First-principles data

crystal & symmetry & functional & result & measured \\
\hline
CaTe & P6$_3$/mmc & r2SCAN+rVV10 shifted to the HSE06 gap & static index of refraction (electronic only) 2.40; high-frequency dielectric constant 5.78; refractive index at 589 nm 2.57; birefringence Δn at long wavelengths 0.025; refractive-index anisotropy at 589 nm 0.020; direct-transition absorption onset at α = 1 × 10⁴ cm⁻¹ 3.11 eV & - \\
SrCaCdF$_6$ & P-31c & r2SCAN shifted to the HSE06 gap & static index of refraction (electronic only) 1.44; high-frequency dielectric constant 2.07; refractive index at 589 nm 1.45; birefringence Δn at long wavelengths 0.022; refractive-index anisotropy at 589 nm 0.022; Abbe's number 87 & - \\
Cs$_3$Rb$_3$MgCl$_8$ & R-3m & r2SCAN+rVV10 shifted to the HSE06 gap & static index of refraction (electronic only) 1.54; high-frequency dielectric constant 2.38; refractive index at 589 nm 1.56; birefringence Δn at long wavelengths 0.006; refractive-index anisotropy at 589 nm 0.007; Abbe's number 50 & - \\
gillespite II (BaFeSi$_4$O$_{10}$) & - & r2SCAN+U shifted to the HSE06 gap & static index of refraction (electronic only) 1.62; high-frequency dielectric constant 2.63; refractive index at 589 nm 1.64; birefringence Δn at long wavelengths 0.013; refractive-index anisotropy at 589 nm 0.015; Abbe's number 56 & BaFeSi4O10 (P4/ncc): refractive index 1.621 (at 589 nm, middle principal value); BaFeSi4O10 (gillespite, P4/ncc): size of the birefringence 0.002 (single crystal, at 589 nm) \\
KRhPbH$_6$ & F-43m & r2SCAN shifted to the HSE06 gap & static index of refraction (electronic only) 2.28; high-frequency dielectric constant 5.21; refractive index at 589 nm 2.41; Abbe's number 13; direct-transition absorption onset at α = 1 × 10⁴ cm⁻¹ 3.06 eV; calculated optical absorption onset relative to E$_g$ 0.24 eV & - \\
HfHTeCl & R3m & r2SCAN+rVV10 shifted to the HSE06 gap & static index of refraction (electronic only) 2.87; high-frequency dielectric constant 8.24; refractive index at 589 nm 3.28; birefringence Δn at long wavelengths 0.388; refractive-index anisotropy at 589 nm 0.703; direct-transition absorption onset at α = 1 × 10⁴ cm⁻¹ 2.55 eV & - \\
RbMgCrCl$_6$ & P312 & r2SCAN+U+rVV10 shifted to the HSE06 gap & static index of refraction (electronic only) 1.70; high-frequency dielectric constant 2.88; refractive index at 589 nm 1.73; birefringence Δn at long wavelengths 0.015; refractive-index anisotropy at 589 nm 0.019; Abbe's number 29 & - \\
MgVO$_3$ & Pnma & r2SCAN+U shifted to the HSE06 gap & static index of refraction (electronic only) 2.45; high-frequency dielectric constant 5.99; refractive index at 589 nm 2.89; birefringence Δn at long wavelengths 0.304; refractive-index anisotropy at 589 nm 0.670; direct-transition absorption onset at α = 1 × 10⁴ cm⁻¹ 2.06 eV & - \\
C$_{10}$H$_{16}$ClCuN$_4$S$_2$ & C2/c & r2SCAN+rVV10 shifted to the HSE06 gap & static index of refraction (electronic only) 1.76; high-frequency dielectric constant 3.10; refractive index at 589 nm 1.80; birefringence Δn at long wavelengths 0.142; refractive-index anisotropy at 589 nm 0.171; Abbe's number 24 & - \\
Ba3B10O17Br2 & C2/c & r2SCAN shifted to the HSE06 gap & static index of refraction (electronic only) 1.68; high-frequency dielectric constant 2.82; refractive index at 589 nm 1.70; birefringence Δn at long wavelengths 0.031; refractive-index anisotropy at 589 nm 0.031; Abbe's number 54 & - \\
Sr2CoRhO5 & Cmc21 & r2SCAN+U shifted to the HSE06 gap & static index of refraction (electronic only) 2.36; high-frequency dielectric constant 5.58; refractive index at 589 nm 2.87; birefringence Δn at long wavelengths 0.240; refractive-index anisotropy at 589 nm 0.712; direct-transition absorption onset at α = 1 × 10⁴ cm⁻¹ 2.19 eV & - \\
RbGaAl$_2$Br$_8$ & R-3 & r2SCAN+rVV10 shifted to the HSE06 gap & static index of refraction (electronic only) 1.84; high-frequency dielectric constant 3.37; refractive index at 589 nm 1.88; birefringence Δn at long wavelengths 0.007; refractive-index anisotropy at 589 nm 0.008; Abbe's number 25 & - \\
K2MgBr3F & Immm & r2SCAN+rVV10 shifted to the HSE06 gap & static index of refraction (electronic only) 1.68; high-frequency dielectric constant 2.83; refractive index at 589 nm 1.70; birefringence Δn at long wavelengths 0.066; refractive-index anisotropy at 589 nm 0.071; Abbe's number 42 & - \\
TlBaMoF$_6$ & P-31c & r2SCAN+U shifted to the HSE06 gap & static index of refraction (electronic only) 1.70; high-frequency dielectric constant 2.88; refractive index at 589 nm 1.73; birefringence Δn at long wavelengths 0.004; refractive-index anisotropy at 589 nm 0.007; Abbe's number 25 & - \\
ErAlTeO$_6$ & P-31c & r2SCAN shifted to the HSE06 gap & static index of refraction (electronic only) 1.83; high-frequency dielectric constant 3.34; refractive index at 589 nm 1.85; birefringence Δn at long wavelengths 0.038; refractive-index anisotropy at 589 nm 0.040; Abbe's number 55 & - \\
C16H15N3O4 & P-1 & r2SCAN+rVV10 shifted to the HSE06 gap & static index of refraction (electronic only) 1.83; high-frequency dielectric constant 3.34; refractive index at 589 nm 1.90; birefringence Δn at long wavelengths 0.503; refractive-index anisotropy at 589 nm 0.619; Abbe's number 13 & - \\
BaCaGe & Pnma & r2SCAN shifted to the HSE06 gap & static index of refraction (electronic only) 3.71; high-frequency dielectric constant 13.8; refractive index at 589 nm 3.90; birefringence Δn at long wavelengths 0.097; refractive-index anisotropy at 589 nm 0.762; direct-transition absorption onset at α = 1 × 10⁴ cm⁻¹ 0.70 eV & - \\
PbC$_2$O$_4$·2H$_2$O & Pnma & r2SCAN+rVV10 shifted to the HSE06 gap & static index of refraction (electronic only) 1.75; high-frequency dielectric constant 3.05; refractive index at 589 nm 1.78; birefringence Δn at long wavelengths 0.024; refractive-index anisotropy at 589 nm 0.029; Abbe's number 35 & - \\
Rb$_2$CaFeF$_6$ & I4/mmm & r2SCAN+U shifted to the HSE06 gap & static index of refraction (electronic only) 1.49; high-frequency dielectric constant 2.22; refractive index at 589 nm 1.50; birefringence Δn at long wavelengths 0.002; refractive-index anisotropy at 589 nm 0.002; Abbe's number 84 & - \\
Ba$_5$Ru$_2$O$_{10}$ & C222$_1$ & r2SCAN shifted to the HSE06 gap & static index of refraction (electronic only) 2.21; high-frequency dielectric constant 4.88; refractive index at 589 nm 2.35; birefringence Δn at long wavelengths 0.107; refractive-index anisotropy at 589 nm 0.166; direct-transition absorption onset at α = 1 × 10⁴ cm⁻¹ 2.70 eV & - \\
Ag2BeCl4 & I-42m & r2SCAN+rVV10 shifted to the HSE06 gap & static index of refraction (electronic only) 1.89; high-frequency dielectric constant 3.58; refractive index at 589 nm 1.93; birefringence Δn at long wavelengths 0.049; refractive-index anisotropy at 589 nm 0.055; Abbe's number 36 & - \\
Li2FeAlO4 & Pc & r2SCAN+U shifted to the HSE06 gap & static index of refraction (electronic only) 1.74; high-frequency dielectric constant 3.04; refractive index at 589 nm 1.77; birefringence Δn at long wavelengths 0.020; refractive-index anisotropy at 589 nm 0.023; Abbe's number 33 & - \\
YCrTiO6 & Cc & r2SCAN+U shifted to the HSE06 gap & static index of refraction (electronic only) 2.34; high-frequency dielectric constant 5.47; refractive index at 589 nm 2.60; birefringence Δn at long wavelengths 0.236; refractive-index anisotropy at 589 nm 0.340; direct-transition absorption onset at α = 1 × 10⁴ cm⁻¹ 2.36 eV & - \\
K$_3$NaNp$_2$O$_9$ & P-3m1 & r2SCAN shifted to the HSE06 gap & static index of refraction (electronic only) 2.05; high-frequency dielectric constant 4.19; refractive index at 589 nm 2.14; birefringence Δn at long wavelengths 0.017; refractive-index anisotropy at 589 nm 0.023; Abbe's number 14 & - \\
C$_{12}$H$_{20}$ & P-1 & r2SCAN+rVV10 shifted to the HSE06 gap & static index of refraction (electronic only) 1.68; high-frequency dielectric constant 2.82; refractive index at 589 nm 1.70; birefringence Δn at long wavelengths 0.135; refractive-index anisotropy at 589 nm 0.154; Abbe's number 45 & - \\
C$_2$H$_4$Cl$_2$Pt & P-1 & r2SCAN+rVV10 shifted to the HSE06 gap & static index of refraction (electronic only) 1.94; high-frequency dielectric constant 3.75; refractive index at 589 nm 1.99; birefringence Δn at long wavelengths 0.278; refractive-index anisotropy at 589 nm 0.309; Abbe's number 25 & - \\
FeHP2O7 & P21/c & r2SCAN+U shifted to the HSE06 gap & static index of refraction (electronic only) 1.70; high-frequency dielectric constant 2.88; refractive index at 589 nm 1.73; birefringence Δn at long wavelengths 0.019; refractive-index anisotropy at 589 nm 0.025; Abbe's number 27 & - \\
double perovskite Sm$_2$MgIrO$_6$ & - & r2SCAN shifted to the HSE06 gap & static index of refraction (electronic only) 2.43; high-frequency dielectric constant 5.91; refractive index at 589 nm 1.25; birefringence Δn at long wavelengths 0.226; refractive-index anisotropy at 589 nm 0.417; direct-transition absorption onset at α = 1 × 10⁴ cm⁻¹ 1.52 eV & - \\
Co(OH)$_2$ & C2/m & r2SCAN+U+rVV10 shifted to the HSE06 gap & static index of refraction (electronic only) 1.75; high-frequency dielectric constant 3.07; refractive index at 589 nm 1.77; birefringence Δn at long wavelengths 0.023; refractive-index anisotropy at 589 nm 0.031; Abbe's number 46 & - \\
KLa$_5$S$_8$ & I-4 & r2SCAN shifted to the HSE06 gap & static index of refraction (electronic only) 2.54; high-frequency dielectric constant 6.47; refractive index at 589 nm 2.71; birefringence Δn at long wavelengths 0.024; refractive-index anisotropy at 589 nm 0.024; Abbe's number 11 & - \\
CrP4O11 & P21/c & r2SCAN+U shifted to the HSE06 gap & static index of refraction (electronic only) 1.57; high-frequency dielectric constant 2.47; refractive index at 589 nm 1.58; birefringence Δn at long wavelengths 0.039; refractive-index anisotropy at 589 nm 0.041; Abbe's number 70 & - \\
AgTaO$_3$ & R3c & r2SCAN shifted to the HSE06 gap & static index of refraction (electronic only) 2.28; high-frequency dielectric constant 5.22; refractive index at 589 nm 2.37; birefringence Δn at long wavelengths 0.006; refractive-index anisotropy at 589 nm 0.003; Abbe's number 20 & - \\